Computed values

According to DFT-LDA, Mn5FeGe2 (Amm2) has a density of states within about 0.2 eV of the Fermi level of 1.185 states/eV per atom, a spin polarisation near the Fermi level of 38.16 % and a largest spin moment on one atom of 1.460 μB.